Simulation summary

At the OFR2 level, Sc2PBi (space group P63/mmc) (+1% biaxial strain in the (11-20) plane) shows a density of states within about 0.2 eV of the Fermi level of 0.504 states/eV per atom, an energy relative to the unstrained cell of 1.658 meV/atom and a mean in-plane stress, positive in tension of 1.112 GPa.